Computed values

rev-vdW-DF2 gives a sheet of GeBiSbS4 a conduction band minimum below the vacuum level of 5.23 eV.

LAK predicts that Mg2Cd3S4Te (space group R3m) has a m$_h$* (harmonic average over directions) of 0.507 m₀.

r2SCAN gives BiInPd$_2$Zr$_2$ (space group I-42d, tetragonal) a B$_0$ of 118 GPa.

r2SCAN predicts that CoMgIn3 (space group Pm-3m) has an enthalpy of formation of 0.14 eV per atom.